{"formula": "reaction 2 Ti(C6H6)2(g) + 1/2 Si2Cl6(g) → TiSi(s) + TiCl3(g) + 2 C6H6(g) + 6 C2H2(g)", "xc": "ωB97M(2) with measured sublimation enthalpies and rev-vdW-DF2's formation energy of the solid", "remark": "the same calculation in ωB97M-V missed its lab check", "reaction enthalpy at 298 K [eV]": 10.97}
{"formula": "XeF2 adsorbate on the clean (110) face of rutile-structured TiO2", "case": "non-dissociative adsorption, θ = 0.87 nm⁻²", "xc": "HSE06-D3//r2SCAN+rVV10", "remark": "not checked against measurements; depends on the slab's thickness; at best metastable, as a reacted form is lower in r2SCAN+rVV10", "adsorption energy (negative if bound) [eV]": -0.95}
{"formula": "Ir", "sg": "Fm-3m", "case": "2D triangular Ir clusters (N = 6 atoms) adsorbed on the (111) facet, 6×6 cell, unreconstructed, 1 ML high in bulk stacking, all A-step edges (square microfacets) vs. all B-step edges (triangular microfacets)", "xc": "PBEsol", "remark": "not checked against measurements; includes the corners and the periodic images", "energy of the A-step island minus the B-step island's [meV]": 487, "energy of the A-step island minus the B-step island's (per atomic spacing of perimeter) [meV]": 46.8}
{"formula": "GaAlSb2", "sg": "P-4m2", "case": "Si on Al's site, an ordered alloy", "xc": "DD-RSH-CAM", "remark": "this method missed its lab check", "highest stable charge [e]": 1, "lowest stable charge [e]": 0.00}
{"formula": "perovskite KTaO3", "case": "(110) film at -2% biaxial strain, space group Amm2, pseudocubic axes a ≤ b", "xc": "PBEsol", "remark": "the same calculation in r2SCAN+rVV10 missed its lab check; functionals disagree on whether it's polar; the cell is polar, so this may be a frozen ferroelectric's response; r2SCAN+rVV10 missed a lab check of how strain shifts anatase's soft mode; the soft mode is very sensitive to the pseudopotentials", "soft-mode frequency along a [cm-1]": 33, "soft-mode frequency along b [cm-1]": 33, "soft-mode frequency along c [cm-1]": 165, "soft-mode share of the ionic permittivity along a": 0.81, "soft-mode share of the ionic permittivity along b": 0.81, "soft-mode share of the ionic permittivity along c": 0.42}
{"formula": "the gas-phase abstraction Ru(C6H6)(chd) + O → Ru(cyclo[CH2CHCHCHCHCH])(C6H6) + OH", "case": "chd: 1,3-cyclohexadiene", "xc": "collision theory for hard spheres 5 Å across", "remark": "not checked against measurements; no saddle was found, and the real rate may be far lower; one step's saddle wasn't found in DFT; the pair may be trapped as a complex", "log10 of an upper bound on the rate constant in cm³ molecule⁻¹ s⁻¹ (100 °C, high-pressure limit)": -9.2, "log10 of an upper bound on the rate constant in cm³ molecule⁻¹ s⁻¹ (200 °C, high-pressure limit)": -9.2, "log10 of an upper bound on the rate constant in cm³ molecule⁻¹ s⁻¹ (300 °C, high-pressure limit)": -9.2, "log10 of an upper bound on the rate constant in cm³ molecule⁻¹ s⁻¹ (400 °C, high-pressure limit)": -9.1}
{"formula": "Si(001)–HfO2 interface", "case": "Si dangling bond (backed by two Si and one O) with Sb in place of the Si (charge 0; 0.1 Å into the Si from the interface; nearest its centre are Sb at 0.0 Å, O at 2.0 Å and Si at 2.6 Å) in a stack", "xc": "PBEsol on HSE06 geometries", "remark": "atoms' shifts narrowly missed their lab check; one small model of the interface", "initial-state O 1s binding-energy shift caused by the defect (mean over 2 atoms 3.8 Å from the defect's centre) [eV]": 0.01, "initial-state Si 2p binding-energy shift caused by the defect (one atom 3.8 Å from the defect's centre) [eV]": -0.01, "initial-state Si 2p binding-energy shift caused by the defect (one atom 3.9 Å from the defect's centre) [eV]": -0.04, "initial-state Si 2p binding-energy shift caused by the defect (one atom 4.0 Å from the defect's centre) [eV]": 0.01, "initial-state Hf 4f binding-energy shift caused by the defect (one atom 4.1 Å from the defect's centre) [eV]": 0.01, "initial-state O 1s binding-energy shift caused by the defect (mean over 2 atoms 4.1 Å from the defect's centre) [eV]": 0.00}
{"formula": "interstitial nitrogen under the surface of ferromagnetic nickel(111)", "case": "N areal density 2.1 nm⁻², energetically preferred site in the top 2.15 Å of the solid", "xc": "r2SCAN+rVV10 on rescaled rev-vdW-DF2 geometries", "remark": "the same calculation in rev-vdW-DF2 missed its lab check on pure metals", "absorption energy (N taken from gaseous NH3 minus 3/2 H2, negative if exothermic) [eV]": 1.56, "energy relative to N on the surface [eV]": 0.76}
{"formula": "AlN", "case": "Li_Al–Sc_Al center, charge -1, spin 1/2, about Cs symmetry, nucleus: N with 3 Al at 1.84 to 1.89 Å, 1 Li at 1.98 Å and 1 Sc at 2.78 Å, 3.35 Å from the atom with the most spin", "xc": "r2SCAN on HSE06 geometries", "quadrupole coupling eQVzz/h of ¹⁴N [MHz]": 1.05, "net spin on the atom (in its Voronoi cell) [electrons]": 0.030}
{"formula": "aqueous conversion of [Zr(C2H5O2)(OH)(H2O)5]²⁺ (distorted capped octahedral, singlet, ligand bound by 1 alcohol O, protonated at alcohol O) to [Zr(C2H5O2)(OH)(H2O)6]²⁺ (dodecahedral, singlet, ligand bound by 1 alcohol O, protonated at alcohol O)", "case": "balanced by liquid water; ligand, in any protonation state: ethylene glycol", "xc": "LC-ωPBE-D3(BJ)/SMD//B3LYP-D4 with no outer waters", "remark": "not checked against measurements", "standard Gibbs energy change at 25 °C [kJ/mol]": 13.6}
{"formula": "interstitial In near the a-SiO2/a-InGaZnO4 interface (model 2)", "case": "3.7 Å into the amorphous SiO2 from interface 2, bonded to 4 O at charge +3, bonded to 1 O at charge +1, Fermi level at the VBM of amorphous InGaZnO4, against tetragonal In", "xc": "r2SCAN", "remark": "one site in one model; includes a wider rearrangement of the stack; not converged with the cell's size; an unsure charge correction; not checked against measurements", "formation energy (charge +3) [eV]": -5.82}
{"formula": "amorphous gallium zinc oxide with an atomic Ga:Zn ratio of 2:1", "case": "H on metal at an O vacancy holding two H (charge 0)", "xc": "HSE06 on r2SCAN geometries", "remark": "such values missed their lab check, which had only other elements; a learned potential made the glass", "size of the quadrupole coupling C_Q of ²H (mean over the 7 sites where it's bonded to 1 Ga and 1 Zn) [MHz]": 0.074}
{"formula": "Sb-doped α-Ga2O3 (R-3c) with 6.25% of the Ga sites substituted (2.6×10²¹ cm⁻³)", "case": "periodic dopants in the neutral charge state, lattice vectors of the r2SCAN-relaxed undoped host, spin-orbit effects omitted", "xc": "HSE06 on r2SCAN geometries", "remark": "not checked against measurements", "mean energy of the Sb p level in the conduction band (above the valence band edge) [eV]": 7.54, "bottom of the Sb p level in the conduction band (above the valence band edge) [eV]": 7.25, "top of the Sb p level in the conduction band (above the valence band edge) [eV]": 7.83, "filling of the Sb p level in the conduction band [%]": 0.0, "share on Sb of the Sb p level in the conduction band [%]": 33}
{"formula": "reaction Ti(N(CH3)2)3(Cp)* → Ti(N(CH3)2)2(Cp)* + N(CH3)2* on Si-terminated C54-TiSi2(111) precovered with 4.4 I per nm²", "case": "periodic surface cell of 1.82 square nanometres", "xc": "RPBE//rev-vdW-DF2", "remark": "the layer rearranges into a higher form than its reference, and a lower one may exist; the reactant is unbound in this method, so this means little", "activation barrier from the adsorbed reactant [eV]": 1.93}
{"formula": "monoclinic Ga2O3", "case": "Sr_Ga defect, charge +2, spin 3/2, on the Ga site with 6 O at a mean 2.00 Å, about Cs symmetry, nucleus: O with 3 Ga at 1.92 to 2.07 Å, 5.18 Å from the atom with the most spin", "xc": "HSE06", "remark": "a lower, rearranged state exists; a state with opposed spins is lower; the ground state is unsure", "isotropic ¹⁷O hyperfine coupling a [MHz]": -27.9, "axial ¹⁷O hyperfine coupling b (A∥ = a + 2b) [MHz]": -23.4, "quadrupole coupling eQVzz/h of ¹⁷O [MHz]": -3.22, "field-gradient asymmetry η": 0.19, "net spin on the atom (in its Voronoi cell) [electrons]": 0.431, "net s spin on the atom (in its PAW sphere) [electrons]": 0.013}
{"formula": "gas-phase proton-transfer reaction GeH2(OH)2 + H2O → GeH(OH)3 + H2", "xc": "ωB97X-D3(BJ)", "activation entropy at 298 K and 1 bar (from separated reactants, singlet path) [J/(mol K)]": -150.8, "zero-point contribution to the activation enthalpy (from separated reactants, singlet path) [kJ/mol]": -2.7}
{"formula": "amorphous SiO2 capped with amorphous Al2O3", "case": "O atom (bonded to 3 Si at 1.76 to 1.78 Å; 4.3 Å from the defect's centre; 3.0 Å into the amorphous SiO2 from the interface) at an O vacancy (charge +2; 4.8 Å into the amorphous SiO2 from the interface) in a stack", "xc": "PBEsol ΔSCF on HSE06 geometries", "remark": "atoms' shifts narrowly missed their lab check; one small model of the interface; atoms move off their sites", "core-level O 1s binding-energy shift (relative to the same atom without the defect) [eV]": 2.54, "initial-state part of the O 1s shift (relative to the same atom without the defect) [eV]": 2.80, "final-state (screening) part of the O 1s shift (relative to the same atom without the defect) [eV]": -0.26}
{"formula": "amorphous indium gallium zinc oxide with an atomic ratio of In:Ga:Zn = 1:4:1", "case": "O atom (neighbours Ga at 1.81 Å (which has 4 O), Ga at 1.90 Å (3 O), Ga at 2.04 Å (5 O); 2.89 Å from the defect) at an O vacancy (charge 0; the missing O was bonded to 1 In and 2 Ga; nearest metals Ga at 1.3 Å, Ga at 1.6 Å, In at 2.2 Å, In at 3.4 Å and Ga at 3.4 Å)", "xc": "r2SCAN with a full core hole", "remark": "such values missed their lab check; a learned potential made the glass", "shift of the onset of the O K-edge absorption (relative to the same atom without the defect) [eV]": -0.08, "shift of the centroid of the O K-edge absorption (relative to the same atom without the defect) [eV]": 0.10}
{"formula": "ligand exchange in water (C6H18N4 + [Ga(H2O)6]³⁺ ⇌ [Ga(C6H19N4)(OH)(H2O)2]³⁺ + 3 H2O)", "case": "ligand, in any protonation state: triethylenetetramine", "xc": "r2SCAN-D4/SMD//B3LYP-D4 with 12 explicit outer waters", "remark": "the same calculation in ωB97M-V/SMD missed its lab check; the method's mean absolute error on like measurements is 2.9 log units", "log10 of the binding constant at 25 °C": 20.9}
{"formula": "amorphous indium gallium zinc oxide with an atomic ratio of In:Ga:Zn = 1:2:1", "case": "O atom (bonded to 2 In and 1 Zn at 2.04 to 2.15 Å), quenched structure 5, no defects", "xc": "LAK on r2SCAN geometries", "remark": "such values missed their lab check; a learned potential made the glass", "quadrupole coupling C_Q of ¹⁷O [MHz]": -2.54}
{"formula": "dimerized Ge(100)-(2×1), θ(H) = 1 ML, one H on every dimer atom", "case": "reaction Ge-H* + Zr(NMe2)4 → Ge-NMe2* + ZrH(NMe2)3 (ligand's swap with surface hydrogen), 1.28 nm² simulation cell", "xc": "ωB97M-V//r2SCAN+rVV10", "remark": "not checked against measurements", "activation barrier (from the adsorbed state) [eV]": 0.84, "transition-state energy (relative to the separated reactants) [eV]": 0.03, "reverse barrier (from the adsorbed products) [eV]": 0.59, "overall barrier (largest rise from any state to a later one, desorption included) [eV]": 1.54}
{"formula": "amorphous indium gallium zinc oxide with an atomic ratio of In:Ga:Zn = 2:1:3", "case": "O atom (bonded to 1 In, 1 Ga and 2 Zn; 3.05 Å from the defect) at interstitial H (charge -1; as a hydroxyl; nearest metals Zn at 2.3 Å, In at 2.5 Å, Zn at 2.6 Å, In at 2.8 Å and In at 2.8 Å)", "xc": "r2SCAN", "remark": "such values missed their lab check; a learned potential made the glass; it may ionize in a larger cell; metals trap two of the electrons, and in HSE06 such forms are almost never as stable as charge +1", "quadrupole coupling C_Q of ¹⁷O [MHz]": -2.50, "field-gradient asymmetry η": 0.37}
{"formula": "TaC", "sg": "Fm-3m", "case": "Bi_C defect", "xc": "r2SCAN", "remark": "not checked against measurements; may not be converged with the cell's size", "solution energy (against bulk Bi and diamond) [eV]": 10.63}
{"formula": "aqueous [Pb(C4H5O6)(H2O)4]⁺", "case": "roughly square pyramidal, singlet, ligand bound by 1 carboxyl O, protonated at alcohol O ×2 and carboxyl O; ligand, in any protonation state: L-tartrate", "xc": "B3LYP-D4/C-PCM with no outer waters", "O-H bond length of the most positive H [Å]": 0.981, "zero-point energy [kJ/mol]": 526.4, "coordination number of Pb": 5}
{"formula": "neutral hydrolysis of the B–O bond of the borosilicate glass model cluster B(OH)2–OSi(OH)3 in water", "case": "associative path, 1 extra explicit water, pure water", "xc": "ωB97M-V/SMD//B3LYP-D4", "remark": "this method missed its lab check", "electronic energy of the reactant complex relative to the separated reactants [kJ/mol]": -37.9, "electronic energy of the first transition state relative to the separated reactants (B-O forms) [kJ/mol]": -10.8, "electronic energy of the intermediate relative to the separated reactants (adduct) [kJ/mol]": -14.6, "electronic energy of the second transition state relative to the separated reactants (B-O breaks and 2 H transfers) [kJ/mol]": 36.9, "electronic energy of the product complex relative to the separated reactants [kJ/mol]": -37.3}
{"formula": "zircon (ZrSiO4)", "case": "Al_Si–N_O center, most favourable atomic arrangement for each defect charge", "xc": "r2SCAN", "remark": "the supercell may bias an open shell's anisotropy; not checked against measurements", "slope of the formation energy with tensile biaxial strain in the (001) plane (charge +3, Fermi level at the valence band top) [meV/%]": -189, "slope of the formation energy with tensile strain under uniaxial stress along [100] (charge +3, Fermi level at the valence band top, minimum over orientations) [meV/%]": -111, "slope of the formation energy with tensile strain under uniaxial stress along [100] (charge +3, Fermi level at the valence band top, maximum over orientations) [meV/%]": -70}
{"formula": "diamond (C)", "case": "Pt_C defect, most favourable atomic arrangement for each defect charge", "xc": "DD-r2SCAN", "relaxation volume (charge -1, Fermi level at the valence band top) [Å³]": 15.2, "relaxation volume (charge -1, Fermi level at the conduction band bottom) [Å³]": 14.4, "slope of the formation energy with tensile biaxial strain in the (001) plane (charge -1, Fermi level at the valence band top) [meV/%]": -797, "slope of the formation energy with tensile strain under uniaxial stress along [110] (charge -1, Fermi level at the valence band top) [meV/%]": -394}
{"formula": "aqueous oxidation of the Ge-Ge bond of Ge(OGeH3)(GeH3)2-GeH3 (a cluster model of germanium under its native oxide) by peracetic acid", "case": "3 more waters included explicitly, 1 mol dm⁻³ etchant, oxidation proceeds stepwise", "xc": "PBE0-D3(BJ)/SMD//B3LYP-D4", "remark": "this method missed its lab check; ωB97M-V's barriers for Ge and SiGe are far above those from measured etch rates", "Gibbs energy barrier at 25 °C (largest rise from the reactants or any minimum reached first) [kJ/mol]": 93.1, "log10 of the Eyring rate per bond in s⁻¹ (25 °C, 1 mol/L of etchant)": -3.5}
{"formula": "substitutional vanadium on an nickel site in a-Ni60Nb40", "case": "unweighted average over sites", "xc": "r2SCAN", "remark": "a learned potential made the glass", "Bader charge of V [e]": 0.46, "Bader volume of V [Å³]": 11.8, "magnetic moment of V [μB]": 0.6, "distance from V to its nearest atom [Å]": 2.36}
{"formula": "Mo2C", "sg": "Pbcn", "case": "F trapped at a vacancy of Mo, F next to 3 Mo and 1 C", "xc": "r2SCAN", "vibrational energy ħω of F in the fixed host (lowest of three modes) [meV]": 30, "vibrational energy ħω of F in the fixed host (middle of three modes) [meV]": 35, "vibrational energy ħω of F in the fixed host (highest of three modes) [meV]": 57}
{"formula": "bare Au(111)", "case": "ordered monolayer of the amine C6H7N (R-NH2 → RNH2*, R = phenyl)", "xc": "BEEF-vdW on rev-vdW-DF2 geometries", "remark": "not checked against measurements; without the herringbone reconstruction; a small difference, which magnifies errors; at one density or more, not every molecule is bonded to the surface", "reaction energy per added molecule (on going from 3.43 to 3.92 per nm², negative if favourable) [eV]": -1.7}
{"formula": "SiHI2 adsorbed on the Si-terminated (011) surface of MnP-type RhSi (axes b < a < c) with 12.6 Si per nm² adsorbed beforehand", "case": "periodic surface cell of 1.58 square nanometres", "xc": "rev-vdW-DF2", "remark": "the search may have missed a lower arrangement of the layer", "net Bader charge on the adsorbate [e]": -0.15, "work function change on adsorption [eV]": 0.07, "highest harmonic wavenumber of the adsorbate [cm-1]": 2129}